| Compound | Symmetry | Case | Method | Remark | Result |
|---|---|---|---|---|---|
| unsupported (111) nanosheet comprising 5 cationic layers of orthorhombic Pca21-Hf$_{0.5}$Zr$_{0.5}$O$_{2}$ | - | polar axis c, Hf and Zr in alternate planes, in-plane lattice relaxed, with areas as cut, with 1 × (OH⁻ added on the positive face and H⁺ added on the negative face) per 45 Å² cell | r²SCAN+rVV10 | not checked against measurements | eff. coordination no., cation layer 1 from the positive-polarization side 6.1; eff. coordination no., cation layer 2 from the positive-polarization side 6.7; eff. coordination no., cation layer 3 from the positive-polarization side 6.8; eff. coordination no., cation layer 4 from the positive-polarization side 6.8; eff. coordination no., cation layer 5 from the positive-polarization side 5.9 |
| In(OH) + O⁻ channel of DEA to gaseous InO(OH) | - | - | ωB97M-V//ωB97X-D3(BJ) | not checked against measurements | 0 K thermochemical limit for the reaction 0.76 eV |
| a single Sb adatom on bare TiN(100) | - | unreacted with the surface | GGA-PBEsol | the same calculation in r2SCAN+rVV10 missed its lab check | E$_{b}$ = E$_{slab}$ + E$_{atom}$ − E$_{slab}$+atom 2.81 eV |
| gas-phase protolysis Ir(EtCp)(chd) + N2H4 → Ir(NH2NH)(chd) + EtCpH | - | EtCpH: 1-ethylcyclopentadiene, chd: 1,3-cyclohexadiene | transition-state theory with Eckart tunneling on PBE0-D3(BJ)//ωB97X-D3(BJ) | the same calculation in ωB97M-V missed its lab check on rates | base-10 logarithm of the limiting high-pressure rate constant k$_{∞}$ in cm³ molecule⁻¹ s⁻¹ at 100 °C -33.9; base-10 logarithm of the limiting high-pressure rate constant k$_{∞}$ in cm³ molecule⁻¹ s⁻¹ at 200 °C -29.8; base-10 logarithm of the limiting high-pressure rate constant k$_{∞}$ in cm³ molecule⁻¹ s⁻¹ at 300 °C -27.1; base-10 logarithm of the limiting high-pressure rate constant k$_{∞}$ in cm³ molecule⁻¹ s⁻¹ at 400 °C -25.1 |
| SiO$_{2}$(101) (α-cristobalite, single SiOH: 4.9 nm⁻²) | - | surface O atom (bonded to Si, and to Al of the adsorbate; 0.3 Å below the adsorbate-free surface's top heavy atom) beside the adsorbed product of the step O-AlMe(OiPr)* + H → O-Al(OiPr)* + CH4 (earlier: AlMe2(OiPr) monomer binds at O-H and loses Me as CH4), at a coverage of 0.61/nm² | HSE06 ΔSCF on r²SCAN+rVV10 geometries | its lab check passed, but had no case like this; the product may have lower forms | O 1s binding energy (referenced to the vacuum level of the adsorbate-free surface, calibrated to one measured line) 536.73 eV; O 1s chemical shift referenced to the substrate's own O 1s line -1.22 eV |
| clean (0001) face of Al$_{2}$O$_{3}$ in the alpha phase | - | surface Al atom (bonded to 3 O, and to C of the adsorbate; 0.5 Å above the adsorbate-free surface's top heavy atom) beside reacted AlMe2(OiPr) (split into C4H10AlO (on Al and O) and CH3 (on Al)), at a coverage of 0.73/nm² | r²SCAN ΔSCF on r²SCAN+rVV10 geometries | its lab check passed, but had no case like this; other products may be lower | Al 2p3/2 chemical shift referenced to the substrate's own Al 2p3/2 line -0.61 eV; Al 2p3/2 core-level shift excluding final-state screening, relative to the same line of the substrate -0.87 eV; final-state component of the Al 2p3/2 CLS (referenced to the substrate line) 0.26 eV |
| an antiparallel bilayer of PtSe2 on SnS2 with its upper layer shifted 1/6 of the cell's long diagonal from AbC CbA stacking | - | sites lettered from the bottom, anions in capitals, strained to a common lattice, AbC AcB is at 1/3 | r²SCAN+rVV10 | not checked against measurements | stacking energy ΔE$_{stack}$ relative to the AbC AcB registry 52.88 meV per unit cell; interlayer spacing d (between the facing atomic planes) 3.493 Å; electrostatic potential difference (vacuum above minus vacuum below) -28.8 mV |
| Ge(110) covered with hydrogen except at the reacting site | - | band of the Ge-Si stretch of SiH3 bonded to Ge (one mode per cell) at the reacting site after the step SiH4(g) → SiH3* + H* (at two bonded surface atoms (bare Ge and bare Ge)), cell covering 1.4 square nanometres | GGA-PBEsol | not checked against measurements; the product may have lower forms | surface-normal component of the infrared intensity per cell 0.0 km/mol |
| amorphous InGaZnO4 (cooled at 270 K/ps) | - | In atom (neighbours O at 2.06, 2.12, 2.15, 2.29, 2.31 and 2.45 Å; nearest metal Zn at 2.93 Å; 3.43 Å from the defect) at interstitial H (charge +1; as a hydroxyl; nearest metals Zn at 2.5 Å, Ga at 2.6 Å, In at 2.6 Å, Zn at 2.9 Å and In at 3.1 Å) | HSE06 on r²SCAN geometries | such values missed their lab check, which had only other elements; a learned potential made the glass | ¹¹⁵In NMR quadrupolar coupling parameter C_Q 325 MHz; electric-field-gradient (EFG) asymmetry η 0.86 |
| N dangling bond bonded to two Si, close to the interface of Si$_{3}$N$_{4}$ on polar Al$_{0.25}$Ga$_{0.75}$N faces | - | 4.8 Å into the amorphous Si3N4 from interface 2, the N face, (000-1), of Al0.25Ga0.75N against Si3N4, total charge 0, reaction: N• + H2 → N-H + H | HSE | one path at one site in one model; not checked against measurements | relative energy of the initial state (zero: separated neutral dangling bond and H$_{2}$ gas molecule) 0.48 eV; energy at the top of the minimum-energy path relative to the unreacted neutral dangling bond and isolated H$_{2}$ 0.55 eV; relative energy of the final state (zero: separated neutral dangling bond and H$_{2}$ gas molecule) 0.04 eV; ΔE$_{rxn}$ (separated reactants → separated products) -0.21 eV |
| unsupported (111) nanosheet comprising 5 cationic layers of orthorhombic Pca21-ZrO$_{2}$ | - | polar along c, added F⁻/H⁺ ion pairs at 1 per 46 Å² cell, anion on the positive face and cation on the negative | r²SCAN+rVV10 | not checked against measurements | mean nearest-neighbor cation–anion distance in cation layer 1 from the polarization's positive face 2.129 Å; mean nearest-neighbor cation–anion distance in cation layer 2 from the polarization's positive face 2.147 Å; mean nearest-neighbor cation–anion distance in cation layer 3 from the polarization's positive face 2.148 Å; mean nearest-neighbor cation–anion distance in cation layer 4 from the polarization's positive face 2.147 Å; mean nearest-neighbor cation–anion distance in cation layer 5 from the polarization's positive face 2.125 Å |
| the reaction CpH* → (Cp)* + H* on Si-terminated tetragonal MoSi2(112) | - | - | rev-vdW-DF2 | not checked against measurements; the surface itself rearranges | reaction energy for separately adsorbed reactants and products 0.27 eV |
| [GaCl$_{5}$]²⁻(aq) | - | triangular bipyramid, multiplicity 1 | ωB97M-V/SMD//B3LYP-D4 with 12 explicit outer waters | a species often fell apart among outer waters | total IAO charge on the outer water molecules -0.38 e |
| Ca$_{6}$Ag$_{16}$N | #229 | crystal structure from r2SCAN | GGA-PBEsol | - | Sharvin conductance per unit area through the (001) plane 0.303 ×10¹⁵ S/m²; Sharvin conductance per unit area through the (110) plane 0.293 ×10¹⁵ S/m²; Sharvin conductance per unit area through the (111) plane 0.297 ×10¹⁵ S/m² |
| decomposition of adsorbed CHOH to adsorbed CH and OH over the Mo/N-terminated (001) surface of β-Mo$_{2}$N | - | - | harmonic transition-state theory on rev-vdW-DF2 | this method missed its lab check on barriers; the saddle has no imaginary mode on a rigid slab | log10 of the reverse rate constant in s⁻¹ at 300 °C, per site at unit coverages -4.0 |
| silicon oxycarbide (amorphous, 9 at% C, 0 at% H, model formula Si$_{42}$C$_{10}$O$_{64}$) | - | reaction Si-C + HF → Si-F + H-C of one molecule with one Si-C bond, for a representative 1.89 Å bond between the Si under attack (bound to 2 O, 2 C) and the leaving-group C (bound to 4 Si, at 84°, 103° and 112° to the bond) | PBE0-D3(BJ) on r²SCAN+rVV10 geometries | the same calculation in r2SCAN+rVV10 missed its lab check on reaction energies; the glass is a bond-switching model | net reaction energy E$_{rxn}$ (reference: molecule in vacuum and empty glass matrix, negative values favorable) -0.25 eV |
| zinc(II) oxide (ZnO) | - | interstitial Li, in the q = +1 charge state | HSE | - | d(Li–O) for the 3 closest O atoms 1.92 Å; force constant k of the Li–O stretch (3 nearest O atoms) 2.0 eV/Å²; d(Li–Zn) for the 3 closest Zn atoms 2.42 Å; force constant k of the Li–Zn stretch (3 nearest Zn atoms) 2.7 eV/Å²; distance from Li to each of its 4th through 6th closest Zn neighbors 2.45 Å; Li–Zn stretching force constant for the 4th to 6th nearest Zn atoms 2.5 eV/Å² |
| the aqueous cleavage of the Si-Si bond of Si(SiH3)F2-SiH3 (a cluster model of silicon) by acid hydrolysis with H3O⁺ | - | 3 further explicit waters, etchant at 1 mol/L, direct path with no adduct | LC-ωPBE-D3(BJ)/SMD//B3LYP-D4 | this method missed its lab check; probably too high, as the hydronium must stay beside the bond | maximum Gibbs energy rise from the reactants or any minimum to a later transition state at 25 °C 167.6 kJ mol⁻¹; log10 of the per-bond transition state theory rate in s⁻¹ at 25 °C in 1 M etchant -16.6 |
| elementary step CH$_{3}$CHNHCH$_{3}$* → CH$_{3}$CNHCH$_{3}$* + H* on the Ni-terminated (100) surface of δ-Ni$_{2}$Si (axes b < a < c) | - | - | RPBE//rev-vdW-DF2 | - | forward barrier E$_{a}$,fwd, referenced to the adsorbed reactant 0.73 eV |
| B-niobium(V) oxide | #15 | substitutional Ta impurity at the Nb site | r²SCAN | this charge state isn't settled | Ta–O nearest-neighbour bond length for charge +2 1.84 Å; displacement of Ta from the lattice site in charge state +2 0.16 Å |
| Ca and Ti co-doped wurtzite GaN (25% and 25% of cation sites, respectively) | - | zero external stress, random alloy modelled by one Ga$_{24}$Ca$_{12}$Ti$_{12}$N$_{48}$ SQS | LDA | not checked against measurements | a lattice parameter 3.338 Å; unit-cell edge c 5.179 Å |
| adsorbate-free W(110) surface | - | ordered monolayer of the amine C6H7N (R-NH2 → RNH2*, R = phenyl), 4.04 molecules/nm², 2 per cell | optB88-vdW on rev-vdW-DF2 geometries | not checked against measurements | reaction energy per molecule relative to the uncoated surface and gas-phase molecules (negative = favorable) -1.36 eV |
| free pair of neutral titanium and strontium atoms | - | positive sign corresponds to δ+ on Sr, lowest electronic state obtained | scalar-relativistic r²SCAN | - | dipole moment μ at an interatomic distance of 1.2 Å 0.08 D; dipole moment μ at an interatomic distance of 1.3 Å 0.26 D; dipole moment μ at an interatomic distance of 1.4 Å 0.51 D; dipole moment μ at an interatomic distance of 1.5 Å 0.85 D; dipole moment μ at an interatomic distance of 1.6 Å 1.27 D; dipole moment μ at an interatomic distance of 1.8 Å 2.91 D |
| GaN(10$\bar{1}$0) slab with each top Ga terminated by a single NH$_{2}$ and each top N by a single H | - | C atom (in C6H6N; bonded to H and 2 C; one of 5 alike) of the adsorbed product of the step NH2* + aniline → NHPh* + NH3, at a coverage of 1.01/nm² | r²SCAN ΔSCF on r²SCAN+rVV10 geometries | not checked against measurements; the product may have lower forms | core-level C 1s binding-energy shift (relative to C bonded to H and 2 C in gaseous aniline, 1.39 and 1.40 Å from its heavy neighbours) -1.67 eV; initial-state part of the C 1s shift (relative to C bonded to H and 2 C in gaseous aniline, 1.39 and 1.40 Å from its heavy neighbours) -0.42 eV; final-state (screening) part of the C 1s shift (relative to C bonded to H and 2 C in gaseous aniline, 1.39 and 1.40 Å from its heavy neighbours) -1.25 eV |